| crystal | space group | case | method | result |
|---|---|---|---|---|
| orthorhombic ordered Mg0.5Zn0.5VO3 | Amm2 | - | PBEsol+SOC | largest spin moment on one atom 1.007 μB; largest orbital moment on one atom, in size 0.024 μB; energy of mixing from MgVO3 and ZnVO3 in the Cmcm structure -0.771 meV/atom |
| Fe3Al | I4/mmm | (100) surface, 6.0 Å film | HSE06 | largest spin moment on one atom 3.108 μB |